Calculated properties

B3LYP-D4/C-PCM with no outer waters predicts that [Ca(C2H3O2)(H2O)6]⁺ in aqueous solution (dodecahedral, singlet, ligand bound by 2 carboxyl O; ligand, in any protonation state: acetate) has a minimum Ca–O_carboxyl bond distance of 2.441 angstrom, a Ca–O(ligand carboxyl) bond length (max.) of 2.500 angstrom, a d_min(Ca–OH2) of 2.431 angstrom and a longest Ca–water bond distance of 2.505 angstrom.